Computed values

Mg3Ti4N7 in C2/m by DFT-PBEsol => phonon-limited electrical resistivity at 300 K in the lowest-resistivity direction 33.74 uOhm cm, resistivity anisotropy ρ_max/ρ_min 1.84, resistivity due to phonon scattering at 77 K, calculated with Ziman's formula 2.91 uOhm cm, temperature coefficient of the phonon-limited resistivity at 300 K 0.466 % per K, Drude transport lifetime τtr at T = 300 K 11.3 fs, DFT-PBEsol intraband plasma frequency 3.16 eV
Co7Pt in #187 by DFT-PBEsol => phonon-limited electrical resistivity at 300 K in the lowest-resistivity direction 3.78 uOhm cm, average transport spin polarization P (phonon scattering only) 89 %, magnitude of the mean phonon-limited current spin polarization 89 %, maximum spin polarization of the phonon-limited current over all directions 94 %
SrCoSiH in P4/nmm, spin-orbit: if heavy by DFT-r2SCAN => phonon-limited electrical resistivity at 300 K in the lowest-resistivity direction 24.01 uOhm cm, resistivity anisotropy ρ_max/ρ_min 1.98, r2SCAN Ziman electron-phonon resistivity at 77 K, SOC-corrected where applicable 3.03 uOhm cm, r2SCAN phonon-limited temperature coefficient of resistivity α at 300 K with any correction for spin-orbit coupling 0.412 % per K, electron transport relaxation time τtr at 300 K (Drude model, r2SCAN, incl. any SOC correction) 26.5 fs, plasma frequency (r2SCAN, with any SOC correction) 2.53 eV
Fe5Co2Sn in R-3m by DFT-PBEsol => phonon-limited electrical resistivity at 300 K in the lowest-resistivity direction 7.58 uOhm cm, average transport spin polarization P (phonon scattering only) 87 %, magnitude of the mean phonon-limited current spin polarization 87 %, maximum spin polarization of the phonon-limited current over all directions 92 %
MnFeCo2 in #225 by DFT-PBEsol => phonon-limited electrical resistivity at 300 K in the lowest-resistivity direction 12.72 uOhm cm, average transport spin polarization P (phonon scattering only) 5 %, magnitude of the mean phonon-limited current spin polarization 5 %, maximum spin polarization of the phonon-limited current over all directions 5 %
CaNiCuP2 in #119 by DFT-PBEsol => phonon-limited electrical resistivity at 300 K in the lowest-resistivity direction 10.48 uOhm cm, resistivity anisotropy ρ_max/ρ_min 1.27, resistivity due to phonon scattering at 77 K, calculated with Ziman's formula 1.52 uOhm cm, temperature coefficient of the phonon-limited resistivity at 300 K 0.386 % per K, Drude transport lifetime τtr at T = 300 K 21.6 fs, DFT-PBEsol intraband plasma frequency 4.31 eV
Pt5Ge2 in C2/c by DFT-r2SCAN => phonon-limited electrical resistivity at 300 K in the lowest-resistivity direction 31.28 uOhm cm
TiBeSi in #194 by DFT-r2SCAN => phonon-limited electrical resistivity at 300 K in the lowest-resistivity direction 10.58 uOhm cm, resistivity anisotropy ρ_max/ρ_min 1.42, phonon contribution to the resistivity at 77 K (Ziman formula, r2SCAN meta-GGA) 0.97 uOhm cm, temperature coefficient of resistivity (TCR) due to electron-phonon scattering at 300 K, calculated with r2SCAN 0.436 % per K, Drude momentum relaxation time at T = 300 K calculated with r²SCAN 32.7 fs, intraband plasma energy at the r2SCAN level 3.37 eV
Sc4MgB4ON2 in #164, spin-orbit: if heavy by DFT-r2SCAN => phonon-limited electrical resistivity at 300 K in the lowest-resistivity direction 16.99 uOhm cm, resistivity anisotropy ρ_max/ρ_min 407.85, r2SCAN Ziman electron-phonon resistivity at 77 K, SOC-corrected where applicable 0.84 uOhm cm, r2SCAN phonon-limited temperature coefficient of resistivity α at 300 K with any correction for spin-orbit coupling 0.518 % per K, electron transport relaxation time τtr at 300 K (Drude model, r2SCAN, incl. any SOC correction) 18.9 fs, plasma frequency (r2SCAN, with any SOC correction) 3.19 eV
ScMnPd2 in #123 by DFT-PBEsol (remark: relaxed again into space group Pmmm) => phonon-limited electrical resistivity at 300 K in the lowest-resistivity direction 9.47 uOhm cm, magnitude of the mean phonon-limited current spin polarization 0.00 %, maximum spin polarization of the phonon-limited current over all directions 0.00 %
ThB4 in P4/mbm by DFT-PBEsol => phonon-limited electrical resistivity at 300 K in the lowest-resistivity direction 5.41 uOhm cm, resistivity anisotropy ρ_max/ρ_min 2.06, resistivity due to phonon scattering at 77 K, calculated with Ziman's formula 0.61 uOhm cm, temperature coefficient of the phonon-limited resistivity at 300 K 0.544 % per K, Drude transport lifetime τtr at T = 300 K 24.8 fs, DFT-PBEsol intraband plasma frequency 4.89 eV
Ni3Ga2Al in P-3m1 by DFT-r2SCAN => phonon-limited electrical resistivity at 300 K in the lowest-resistivity direction 8.73 uOhm cm
NaAgAl3Si in #129, spin-orbit: if heavy by DFT-r2SCAN => phonon-limited electrical resistivity at 300 K in the lowest-resistivity direction 14.00 uOhm cm, resistivity anisotropy ρ_max/ρ_min 26.19, r2SCAN Ziman electron-phonon resistivity at 77 K, SOC-corrected where applicable 2.75 uOhm cm, r2SCAN phonon-limited temperature coefficient of resistivity α at 300 K with any correction for spin-orbit coupling 0.382 % per K, electron transport relaxation time τtr at 300 K (Drude model, r2SCAN, incl. any SOC correction) 16.0 fs, plasma frequency (r2SCAN, with any SOC correction) 3.86 eV
LiZr2ON2 in #139 by DFT-PBEsol => phonon-limited electrical resistivity at 300 K in the lowest-resistivity direction 19.67 uOhm cm, resistivity anisotropy ρ_max/ρ_min 2.79, resistivity due to phonon scattering at 77 K, calculated with Ziman's formula 2.02 uOhm cm, temperature coefficient of the phonon-limited resistivity at 300 K 0.443 % per K, Drude transport lifetime τtr at T = 300 K 7.2 fs, DFT-PBEsol intraband plasma frequency 5.20 eV
WMn2B4 in #71 by DFT-PBEsol => phonon-limited electrical resistivity at 300 K in the lowest-resistivity direction 10.15 uOhm cm, average transport spin polarization P (phonon scattering only) 38 %, magnitude of the mean phonon-limited current spin polarization 38 %, maximum spin polarization of the phonon-limited current over all directions 54 %
CsK8Br in #139 by DFT-r2SCAN => phonon-limited electrical resistivity at 300 K in the lowest-resistivity direction 6.59 uOhm cm
ScMgAu2 in #225 by DFT-PBEsol => phonon-limited electrical resistivity at 300 K in the lowest-resistivity direction 12.67 uOhm cm, resistivity anisotropy ρ_max/ρ_min 1.00, resistivity due to phonon scattering at 77 K, calculated with Ziman's formula 2.72 uOhm cm, temperature coefficient of the phonon-limited resistivity at 300 K 0.345 % per K, Drude transport lifetime τtr at T = 300 K 9.0 fs, DFT-PBEsol intraband plasma frequency 6.55 eV
iron monoaluminide in #123 by DFT-PBEsol => phonon-limited electrical resistivity at 300 K in the lowest-resistivity direction 32.47 uOhm cm, magnitude of the mean phonon-limited current spin polarization 0.00 %, maximum spin polarization of the phonon-limited current over all directions 0.00 %
CrB-type YGe in #63, spin-orbit: if heavy by DFT-r2SCAN => phonon-limited electrical resistivity at 300 K in the lowest-resistivity direction 13.93 uOhm cm, resistivity anisotropy ρ_max/ρ_min 6.70, r2SCAN Ziman electron-phonon resistivity at 77 K, SOC-corrected where applicable 4.37 uOhm cm, r2SCAN phonon-limited temperature coefficient of resistivity α at 300 K with any correction for spin-orbit coupling 0.360 % per K, electron transport relaxation time τtr at 300 K (Drude model, r2SCAN, incl. any SOC correction) 11.6 fs, plasma frequency (r2SCAN, with any SOC correction) 3.86 eV
KLa3Se4 in #166, spin-orbit: if heavy by DFT-r2SCAN => phonon-limited electrical resistivity at 300 K in the lowest-resistivity direction 51.18 uOhm cm, resistivity anisotropy ρ_max/ρ_min 14.93, r2SCAN Ziman electron-phonon resistivity at 77 K, SOC-corrected where applicable 15.05 uOhm cm, r2SCAN phonon-limited temperature coefficient of resistivity α at 300 K with any correction for spin-orbit coupling 0.346 % per K, electron transport relaxation time τtr at 300 K (Drude model, r2SCAN, incl. any SOC correction) 8.8 fs, plasma frequency (r2SCAN, with any SOC correction) 2.73 eV
Cs2Cl in #129 by DFT-r2SCAN => phonon-limited electrical resistivity at 300 K in the lowest-resistivity direction 13.08 uOhm cm
Ti6Si2P in #189 by DFT-r2SCAN => phonon-limited electrical resistivity at 300 K in the lowest-resistivity direction 14.22 uOhm cm, resistivity anisotropy ρ_max/ρ_min 4.29, phonon contribution to the resistivity at 77 K (Ziman formula, r2SCAN meta-GGA) 2.32 uOhm cm, temperature coefficient of resistivity (TCR) due to electron-phonon scattering at 300 K, calculated with r2SCAN 0.413 % per K, Drude momentum relaxation time at T = 300 K calculated with r²SCAN 29.7 fs, intraband plasma energy at the r2SCAN level 2.38 eV
Fe5Co4Al in #83 by DFT-PBEsol => phonon-limited electrical resistivity at 300 K in the lowest-resistivity direction 4.26 uOhm cm, average transport spin polarization P (phonon scattering only) 89 %, magnitude of the mean phonon-limited current spin polarization 89 %, maximum spin polarization of the phonon-limited current over all directions 90 %
Ti4Ag9C3 in #166 by DFT-r2SCAN => phonon-limited electrical resistivity at 300 K in the lowest-resistivity direction 6.74 uOhm cm, resistivity anisotropy ρ_max/ρ_min 4.04, phonon contribution to the resistivity at 77 K (Ziman formula, r2SCAN meta-GGA) 1.33 uOhm cm, temperature coefficient of resistivity (TCR) due to electron-phonon scattering at 300 K, calculated with r2SCAN 0.399 % per K, Drude momentum relaxation time at T = 300 K calculated with r²SCAN 24.4 fs, intraband plasma energy at the r2SCAN level 4.72 eV